intermetallic CaPtZn in Pnma, (101) surface plane by r²SCAN => surface energy 0.92 J/m2